Crystal, Space group, System, Theory, Remark, Result
"deprotonation of [MoO2(C2HO4)2(H2O)2] in water to give [MoO2(C2H2O4)(C2O4)(OH)]⁻, H2O and H⁺", -, "ligand, in any protonation state: oxalate", ωB97M-V/SMD//B3LYP-D4 with 12 explicit outer waters, this method missed its lab check; the method's mean absolute error on like measurements is 1.6 log units; a species often fell apart among outer waters, pKa (25 °C) -6.4; ΔrG⦵(25 °C) -36.7 kJ/mol
amorphous In-Zn mixed oxide with a molar In-to-Zn ratio of 1:1, -, "In atom (bonded to 5 O and 1 H; to 5 O without the defect; 2.36 Å from the defect) at an O vacancy holding one H (charge +1; as H on metal; the missing O was bonded to 4 In; nearest metals In at 2.1 Å, In at 2.2 Å, In at 2.2 Å, In at 2.4 Å and Zn at 3.5 Å)", DFT-r2SCAN, "such values missed their lab check, which had only other elements; a learned potential made the glass", QCC C_Q for In-115 159 MHz; EFG asymmetry parameter η 0.48
Ge(111) with each topmost Ge atom capped by a single Cl, -, "band of the Ge-Cl stretch of Cl bonded to Ge (mixed with the motion of the slab's own bonds; 9 modes per cell), 1.2 nm² cell", DFT-PBEsol, -, mean internuclear distance r of the bonds taking part in the stretch 2.156 angstrom
Si2ON2, Cmc21, Co on Si's site, DFT-HSE06, this method missed its lab check, highest stable charge state 1 e; lowest charge state that is stable -2 e
monoclinic (P21/c) Hf0.5Zr0.5O2 with Lu on 12.5% of the cation sites and Ta on 12.5% of the cation sites, -, "stress-free, one quasi-random Hf12Zr12Lu4Ta4O64 cell", r2SCAN+rVV10, -, effective coordination number of Ta 6.5; average bond distance of Ta to its bonded neighbors 2.043 angstrom; effective coordination number of O 3.4; average bond distance of O to its bonded neighbors 2.128 angstrom
layered hexagonal (held flat) Al0.75Sc0.25N with P on 8.33% of the anion sites, -, "stress-free, one quasi-random Al36Sc12P4N44 cell", DFT-PBEsol, not checked against measurements, unit-cell parameter a 3.450 angstrom; c lattice parameter 4.385 angstrom
a-InGaZnO4 (6.9 OH/nm²), -, "Cl atom (bonded to B; accepting 2 H bonds from O) of intact adsorbed BCl3, coverage 0.86 per nm²", PBEsol ΔSCF on r2SCAN+rVV10 geometries, "not checked against measurements; one small patch, and a learned potential made the glass; the surface is metastable, as it has a lower form; a bond of the surface opens", Cl 2p3/2 core-electron binding energy shift (ΔCEBE) relative to Cl bound to B in an isolated BCl3 molecule -2.82 eV
Ni2Si, Pnma, "W on Ni's site, the 4c Ni site whose nearest neighbor is Si at 2.29 Å", PBEsol + defect scattering theory, not checked against measurements, "average residual resistivity per at.% over crystal directions, dilute limit 35.3 μΩ cm per at.%"
(2×1) phase of Cl-covered Si(001), -, "reaction P(SiH3)3(g) + Cl* → P(SiH3)2* + SiH3Cl(g) (exchange with a surface group; the two bonds swap partners) at a surface Ge atom next to Ge, 2.36 nm² cell", HSE06-D3(BJ)//r2SCAN+rVV10, not checked against measurements; includes a rearrangement after desorption, "max(Ej − Ei) over all states i and later states j of the reaction path, including the desorbed state 0.79 eV"
V_O in a-In-Zn-O (In:Zn = 5:1), -, 174-atom sample no. 7, DFT-r2SCAN, a learned potential made the glass; not checked against measurements; the highest saddle's energy is only estimated; corrected for the glass's own relaxation, "percolation barrier for migration, referenced to the deepest site, charge +2 0.93 eV"
tetragonal (P42/nmc) ZrO2 with Bi on 6.25% of the cation sites and compensating vacancies on 1.56% of the O sites, -, "stress-free, one quasi-random Zr30Bi2O63 cell", DFT-PBEsol, not checked against measurements, "min(apc, bpc, cpc) 5.094 angstrom; intermediate-length cell edge in the pseudocubic setting 5.096 angstrom; longest cell edge in the pseudocubic setting 5.201 angstrom"
O2* on Ir(111) at an EtCp precoverage of 1.2 nm⁻², -, 1.61 nm² cell, optB88-vdW//rev-vdW-DF2, the same calculation in rev-vdW-DF2 missed its lab check on clean surfaces, Ead (negative = bound) -1.78 eV
Cu, "Fm-3m, no. 225", interstitial nitrogen diffusion, RPBE on rescaled r2SCAN geometries, the same calculation in r2SCAN missed its lab check on diffusivities, migration barrier for 3D diffusion without ZPE correction 0.87 eV; Em for 3D diffusion (incl. r2SCAN ZPE) 0.84 eV
O vacancy near the interface of SiO2 on the (0001) and (000-1) faces of 4H-SiC, -, "3.8 Å into the amorphous SiO2 from interface 2, the C face, (000-1), of 4H-SiC against SiO2, at a site bonded to 2 Si", DFT-HSE06, one site in one model; a metastable level; this method missed its lab check; includes rebonding, "offset ΔQ of the potential energy minima in the configuration coordinate diagram, +2/+1 7.8 amu^½ Å"
N-doped (11-22)[1-100] symmetric tilt GB in hcp Ru, -, one solute atom per 0.95 nm², DFT-r2SCAN, not checked against measurements; the host has moments that may be an artifact, "free surface segregation energy E_seg (bulk Ru interstitial reference, most stable site on either fracture surface, exothermic negative) -2.80 eV"
reaction Ni(iPr-amd)2* → Ni(CH3CH(CH2)NC(CH3)NCH(CH3)CH3)(iPr-amd)* + H* on Al/Ni-terminated NiAl(110) precovered with 7.3 CH3 per nm², -, "1.64 nm² cell, iPr-amd: N,N'-diisopropylacetamidinate", r2SCAN+rVV10//rev-vdW-DF2, the same calculation in rev-vdW-DF2 missed its lab check on clean surfaces' barriers; the clean surface was searched harder than the layer; it binds differently on the clean surface, "change in transition-state energy from the clean surface, with both energies relative to the gas 2.04 eV"
AlMe3 adsorbed on α-cristobalite SiO2(101) with 4.9 Cl per nm², -, "coverage 0.61 per nm², intact", RPBE-D3//r2SCAN+rVV10, "not checked against measurements; counts from the monomer, though the vapour can be largely dimers; at best metastable, as a reacted form is lower in r2SCAN+rVV10", "energy of adsorption, negative when adsorption is favorable -0.31 eV"
a-Al2O3 (7.2 OH/nm²), -, "reaction SiMe2(C2H4CF3)(NMe2) → SiMe2(C2H4CF3)* + NMe2* (SiMe2(C2H4CF3)(NMe2) = (dimethylamino)dimethyl(3,3,3-trifluoropropyl)silane), 1.11 nm² cell, gas at 10 Pa", transition-state theory on optB88-vdW//r2SCAN+rVV10, r2SCAN+rVV10 missed its lab check on sticking probabilities; crowded by its periodic images; one patch of a glass that a learned potential made; other bonds change too; the slab has a lower form; with estimated vibrations, log10 of the forward rate constant from the adsorbed state (s⁻¹) at 250 °C -3.5
WCl5 on TiN(111) covered by a full layer of O at the positions the next N atoms would take, -, "coverage 1.08 per nm², intact", rev-vdW-DF2, "not checked against measurements; an idealized termination; at best metastable, as a reacted form is lower in r2SCAN+rVV10", "energy of adsorption, negative when adsorption is favorable -0.47 eV"
La in place of Hf paired with a vacancy of O at the 180° domain wall on (010) in polar orthorhombic (Pca21) HfO2, -, "with the tetragonal pattern reversed and the polar layers in register, which is locally Pbca, charge +1, defect at (0, 0, 0) and (0.25, -0.25, 0.25) of the non-polar parent's cell, 3-fold O site, one defect per 53 Å² of wall", r2SCAN+rVV10, -, shortest La bond length at the most stable site at the domain wall 2.28 angstrom; net Bader charge of La at its preferred position at the wall 2.13 e; distance from La to its nearest bonded neighbor in the preferred domain 2.28 angstrom; Bader charge on La in the energetically favored domain 2.13 e
WSi2, "I4/mmm, no. 139", "stacking fault on the (110) plane, with a shift of 1/4[1-11]", RPBE on r2SCAN geometries, the same calculation in r2SCAN missed its lab check, fault energy per unit area 465 mJ/m²
"germanium-doped ZrO2, monoclinic P21/c polymorph, 9.38% cation-site doping", -, "stress-free, one quasi-random Zr29Ge3O64 cell", DFT-r2SCAN, not checked against measurements, average high-frequency dielectric constant ε∞ 4.78
"NH2 adlayer/C49-TiSi2(021) (Si-terminated, a < c < b)", -, 1.36 nm² cell, r2SCAN+rVV10//rev-vdW-DF2, "not checked against measurements; the surface itself rearranges; may be far too high, as forms that rebuild the surface were set aside", "adlayer formation energy per adsorbate at 16.2/nm², with gaseous NH3 and H2 as reference states -0.25 eV"
amorphous In-Zn mixed oxide with a molar In-to-Zn ratio of 1:3, -, "O atom (bonded to 1 In and 3 Zn at 2.02 to 2.17 Å) (the lower in coupling of 2 such), defect-free, quenched sample 4", r2SCAN with semicore states, such values missed their lab check; a learned potential made the glass, ¹⁷O quadrupolar coupling constant C_Q -0.56 MHz